DFT results

The reaction [C4H9O3P]H* + Hf(NMe2)4 → [C4H9O3P]Hf(NMe2)3* + HNMe2 (Hf(NMe2)4 = tetrakis(dimethylamido)hafnium) at a full inhibitor layer of butylphosphonic acid (bound by BuPO3H2 + OH* → PC4H10O3* + H2O; 3.4 per nm²) on non-crystalline SiO2 with 4.1 surface OH groups per square nanometer (1.45 nm² cell, gas at 10 Pa) was studied in transition-state theory on rev-vdW-DF2//r²SCAN+rVV10 (remark: not checked against measurements; a chelated product may be lower; from a constrained structure, not a true saddle; one patch of a glass that a learned potential made; the slab has a lower form; the top may be a constrained point on the way into the layer; with estimated vibrations), where its log10 of net reaction events per site per second at 150 °C, disregarding competing reactions equals -3.6, its log10 of net reaction events per site per second at 250 °C, disregarding competing reactions equals -3.9 and its log10 of net reaction events per site per second at 350 °C, disregarding competing reactions equals -4.0.